DFT results

When Be2TeSe [I-42d, #122] is calculated with G₀W₀@r2SCAN, with spin-orbit coupling where it matters, at 300 K, the valence-band density of states mass from G₀W₀ is 0.54 m_0.
We ran G₀W₀@r2SCAN, with spin-orbit coupling where it matters, at 300 K on Sn3SrTe4 [Pm, #6] (start: r²SCAN, carriers: holes) and found that its valence-band density of states mass from G₀W₀ is 0.09 m_0.
We ran G₀W₀@r2SCAN, with spin-orbit coupling where it matters, at 300 K on Al2GeSe [I-42d, #122] and found that its valence-band density of states mass from G₀W₀ is 2.34 m_0.
We ran G₀W₀@r2SCAN, with spin-orbit coupling where it matters, at 300 K on Sn3TiBa4O12 [P4/mmm, #123] and found that its valence-band density of states mass from G₀W₀ is 1.68 m_0.
We ran G₀W₀@r2SCAN, with spin-orbit coupling where it matters, at 300 K on GaAg2BS4 [I-4, #82] and found that its valence-band density of states mass from G₀W₀ is 2.03 m_0.
We ran G₀W₀@r2SCAN, with spin-orbit coupling where it matters, at 300 K on Bi2Ca2Sr2O [I4/mmm, #139] and found that its valence-band density of states mass from G₀W₀ is 0.34 m_0.
When CdInAsS [R3m] is calculated with G₀W₀@r2SCAN, with spin-orbit coupling where it matters, at 300 K, the valence-band density of states mass from G₀W₀ is 0.35 m_0.
We ran G₀W₀@r2SCAN, with spin-orbit coupling where it matters, at 300 K on SnTi3O8 [P2, #3] and found that its valence-band density of states mass from G₀W₀ is 3.95 m_0.
We ran G₀W₀@r2SCAN, with spin-orbit coupling where it matters, at 300 K on InZnAgSe3 [Cm, #8] (start: r²SCAN, carriers: holes) and found that its valence-band density of states mass from G₀W₀ is 1.75 m_0.
We ran G₀W₀@r2SCAN, with spin-orbit coupling where it matters, at 300 K on Mg3TeO6 [R-3, #148] and found that its valence-band density of states mass from G₀W₀ is 13.03 m_0.
We ran G₀W₀@r2SCAN, with spin-orbit coupling where it matters, at 300 K on SnMg2SiN4 [I-42m, #121] and found that its valence-band density of states mass from G₀W₀ is 3.98 m_0.
We ran G₀W₀@r2SCAN, with spin-orbit coupling where it matters, at 300 K on wurtzite InAs and found that its valence-band density of states mass from G₀W₀ is 0.40 m_0.
When langasite-type NbGa3Ba3Si2O14 is calculated with G₀W₀@r2SCAN, with spin-orbit coupling where it matters, at 300 K, the valence-band density of states mass from G₀W₀ is 6.43 m_0.
When InCdAgS3 [Cm, #8] is calculated with G₀W₀@r2SCAN, with spin-orbit coupling where it matters, at 300 K, the valence-band density of states mass from G₀W₀ is 2.63 m_0.
When AlIn3P4 [P-43m, #215] is calculated with G₀W₀@r2SCAN, with spin-orbit coupling where it matters, at 300 K, the valence-band density of states mass from G₀W₀ is 1.31 m_0.
When CaSbO2Cl [Cmcm] is calculated with G₀W₀@r2SCAN, with spin-orbit coupling where it matters, at 300 K, the valence-band density of states mass from G₀W₀ is 8.64 m_0.
We ran G₀W₀@r2SCAN, with spin-orbit coupling where it matters, at 300 K on Cd2Mg2Te3Se [C2, #5] and found that its valence-band density of states mass from G₀W₀ is 0.73 m_0.
We ran G₀W₀@HSE06, with spin-orbit coupling where it matters, at 300 K on InSbTe3 [R3m, #160] (start: HSE06, carriers: holes) and found that its valence-band density of states mass from G₀W₀ is 0.57 m_0.
We ran G₀W₀@r2SCAN, with spin-orbit coupling where it matters, at 300 K on zinc-blende GeSi and found that its valence-band density of states mass from G₀W₀ is 0.56 m_0.
When ScIn(BO3)2 [R-3] is calculated with G₀W₀@r2SCAN, with spin-orbit coupling where it matters, at 300 K, the valence-band density of states mass from G₀W₀ is 4.31 m_0.
When Cd3Te2Se [Imm2, #44] (start: r²SCAN, carriers: holes) is calculated with G₀W₀@r2SCAN, with spin-orbit coupling where it matters, at 300 K, the valence-band density of states mass from G₀W₀ is 0.47 m_0.
When BiSbSe3 [Pnma, #62] (start: r²SCAN, carriers: holes) is calculated with G₀W₀@r2SCAN, with spin-orbit coupling where it matters, at 300 K, the valence-band density of states mass from G₀W₀ is 2.82 m_0.
When GaCdON [Pca21, #29] is calculated with G₀W₀@r2SCAN, with spin-orbit coupling where it matters, at 300 K, the valence-band density of states mass from G₀W₀ is 1.89 m_0.
We ran G₀W₀@r2SCAN, with spin-orbit coupling where it matters, at 300 K on AlAcO3 [Pm-3m, #221] and found that its valence-band density of states mass from G₀W₀ is 2.68 m_0.